{"formula": "AlNb2Mo2W", "sg": "Cm", "xc": "DFT-PBEsol", "crystal density [g/cm³]": 10.21, "⟨dNN⟩ [Å]": 2.717, "unit cell dimension a [Å]": 8.776, "lattice constant b [Å]": 6.557, "unit-cell parameter c [Å]": 7.012, "lattice parameter β (conventional cell) [°]": 108.4}
{"formula": "PbPtS3Se", "sg": "C2/m", "xc": "DFT-r2SCAN", "crystal density [g/cm³]": 6.473, "⟨dNN⟩ [Å]": 2.465, "unit cell dimension a [Å]": 12.91, "lattice constant b [Å]": 7.285, "unit-cell parameter c [Å]": 7.699, "lattice parameter β (conventional cell) [°]": 125.1}
{"formula": "Nb3Rh", "sg": "P4/mmm", "xc": "DFT-r2SCAN", "crystal density [g/cm³]": 9.441, "⟨dNN⟩ [Å]": 2.794, "unit cell dimension a [Å]": 4.531, "unit-cell parameter c [Å]": 3.269, "smallest separation between any rhodium atom and another atom [Å]": 2.794}
{"formula": "Zn8SeTe7", "sg": "P-4m2", "xc": "DFT-r2SCAN", "crystal density [g/cm³]": 5.582, "⟨dNN⟩ [Å]": 2.591, "unit cell dimension a [Å]": 8.576, "unit-cell parameter c [Å]": 6.048, "mean bond length between the Zn site and its 4 nearest neighbours [Å]": 2.624}
{"formula": "Rb2AuF", "sg": "Cmcm", "xc": "DFT-HSE06", "crystal density [g/cm³]": 5.094, "⟨dNN⟩ [Å]": 2.748, "unit cell dimension a [Å]": 4.567, "lattice constant b [Å]": 23.96, "unit-cell parameter c [Å]": 4.610, "mean bond length between the F site and its 6 nearest neighbours [Å]": 3.066}
{"formula": "Au2ZnGeS4", "sg": "I-4", "xc": "DFT-r2SCAN", "crystal density [g/cm³]": 6.494, "⟨dNN⟩ [Å]": 2.325, "unit cell dimension a [Å]": 5.637, "unit-cell parameter c [Å]": 10.63, "average distance between Au and its 4 nearest neighbours [Å]": 2.506}
{"formula": "In4NAs3", "sg": "Amm2", "xc": "DFT-r2SCAN", "crystal density [g/cm³]": 5.836, "⟨dNN⟩ [Å]": 2.413, "unit cell dimension a [Å]": 4.108, "lattice constant b [Å]": 8.283, "unit-cell parameter c [Å]": 11.68, "mean bond length between the As site and its 4 nearest neighbours [Å]": 2.615}
{"formula": "Be3ZnSe4", "sg": "P-43m", "xc": "DFT-r2SCAN", "crystal density [g/cm³]": 4.572, "⟨dNN⟩ [Å]": 2.276, "unit cell dimension a [Å]": 5.293, "average distance between Zn and its 4 nearest neighbours [Å]": 2.401, "average distance between Be and its 4 nearest neighbours [Å]": 2.258}
{"formula": "ZrNbRu2", "sg": "P4/mmm", "xc": "DFT-r2SCAN", "crystal density [g/cm³]": 9.718, "⟨dNN⟩ [Å]": 2.763, "unit cell dimension a [Å]": 3.178, "unit-cell parameter c [Å]": 6.537, "mean bond length between the Nb site and its 8 nearest neighbours [Å]": 2.746}
{"formula": "Au2AgIn", "sg": "C2/m", "xc": "DFT-PBEsol", "crystal density [g/cm³]": 14.36, "⟨dNN⟩ [Å]": 2.922, "unit cell dimension a [Å]": 9.220, "lattice constant b [Å]": 4.148, "unit-cell parameter c [Å]": 4.168, "lattice parameter β (conventional cell) [°]": 116.5}
{"formula": "BaAsH", "sg": "P21/m", "xc": "DFT-HSE06", "crystal density [g/cm³]": 4.476, "⟨dNN⟩ [Å]": 1.993, "unit cell dimension a [Å]": 4.630, "lattice constant b [Å]": 5.035, "unit-cell parameter c [Å]": 6.837, "lattice parameter β (conventional cell) [°]": 96.87}
{"formula": "ZrNbTi2Ge2", "sg": "I4mm", "xc": "DFT-r2SCAN", "crystal density [g/cm³]": 6.848, "⟨dNN⟩ [Å]": 2.693, "average distance between Nb and its 5 nearest neighbours [Å]": 2.743, "average distance between Zr and its 5 nearest neighbours [Å]": 2.743}
{"formula": "Mn3AgAs", "sg": "P-4m2", "xc": "DFT-PBEsol", "crystal density [g/cm³]": 6.242, "⟨dNN⟩ [Å]": 2.461, "unit cell dimension a [Å]": 4.212, "unit-cell parameter c [Å]": 5.212, "mean bond length between the Ag site and its 8 nearest neighbours [Å]": 2.789}
{"formula": "IrGe", "sg": "P213", "xc": "DFT-r2SCAN", "crystal density [g/cm³]": 15.12, "⟨dNN⟩ [Å]": 2.550, "unit cell dimension a [Å]": 4.882, "mean bond length between the Ir site and its 13 nearest neighbours [Å]": 2.813}
{"formula": "Ba2Ag5BiSe6", "sg": "C2/m", "xc": "DFT-r2SCAN", "crystal density [g/cm³]": 6.760, "⟨dNN⟩ [Å]": 2.773, "unit cell dimension a [Å]": 14.28, "lattice constant b [Å]": 4.411, "unit-cell parameter c [Å]": 11.71, "lattice parameter β (conventional cell) [°]": 94.31}
{"formula": "NdPdGa6", "sg": "P4/mmm", "xc": "DFT-PBEsol", "crystal density [g/cm³]": 7.576, "⟨dNN⟩ [Å]": 2.595, "unit cell dimension a [Å]": 4.313, "unit-cell parameter c [Å]": 7.882, "mean bond length between the Nd site and its 16 nearest neighbours [Å]": 3.317}
{"formula": "Ta3Nb3Ru2", "sg": "I4mm", "xc": "DFT-r2SCAN", "crystal density [g/cm³]": 12.61, "⟨dNN⟩ [Å]": 2.780, "unit cell dimension a [Å]": 4.539, "unit-cell parameter c [Å]": 13.08, "average distance between Ta and its 8 nearest neighbours [Å]": 2.815, "average distance between Nb and its 8 nearest neighbours [Å]": 2.798}
{"formula": "YScAs", "sg": "P4/nmm", "xc": "DFT-r2SCAN", "crystal density [g/cm³]": 5.203, "⟨dNN⟩ [Å]": 2.943, "unit cell dimension a [Å]": 4.121, "unit-cell parameter c [Å]": 7.847, "mean bond length between the Sc site and its 8 nearest neighbours [Å]": 2.916}
{"formula": "rock-salt ZnO", "sg": "Fm-3m", "case": "under uniaxial strain of +0.75% in the [001] direction", "xc": "DFT-r2SCAN", "crystal density [g/cm³]": 6.888, "⟨dNN⟩ [Å]": 2.133, "shortest O–neighbor distance in the first coordination shell [Å]": 2.133, "distance from O to its farthest first-shell neighbor [Å]": 2.155, "average strain perpendicular to the loading direction [%]": -0.277, "measured": "unstrained ZnO (rock salt, Fm-3m): density 6.91 g/cm³"}
{"formula": "Rb2LiIrBr6", "sg": "P-3m1", "xc": "DFT-r2SCAN", "crystal density [g/cm³]": 4.624, "⟨dNN⟩ [Å]": 2.748, "unit cell dimension a [Å]": 7.395, "unit-cell parameter c [Å]": 6.442, "mean bond length between the Rb site and its 18 nearest neighbours [Å]": 4.064}
{"formula": "TaTiWMo", "sg": "P4mm", "xc": "DFT-r2SCAN", "crystal density [g/cm³]": 12.96, "⟨dNN⟩ [Å]": 2.762, "unit cell dimension a [Å]": 3.198, "unit-cell parameter c [Å]": 6.372, "mean bond length between the Ti site and its 8 nearest neighbours [Å]": 2.763}
{"formula": "Mg3Cu2In", "sg": "P4/mmm", "case": "-0.75% equibiaxial strain in (001)", "xc": "DFT-r2SCAN", "crystal density [g/cm³]": 4.970, "⟨dNN⟩ [Å]": 2.757, "shortest In–neighbor distance in the first coordination shell [Å]": 3.075}
{"formula": "Ta2CSn", "sg": "R-3m", "xc": "DFT-r2SCAN", "crystal density [g/cm³]": 12.93, "⟨dNN⟩ [Å]": 2.395, "unit cell dimension a [Å]": 3.194, "unit-cell parameter c [Å]": 21.48, "mean bond length between the Ta site and its 3 nearest neighbours [Å]": 2.180}
{"formula": "W4Ru3", "sg": "R3m", "xc": "DFT-r2SCAN", "crystal density [g/cm³]": 16.22, "⟨dNN⟩ [Å]": 2.575, "unit cell dimension a [Å]": 4.405, "unit-cell parameter c [Å]": 18.98, "mean bond length between the Ru site and its 8 nearest neighbours [Å]": 2.741}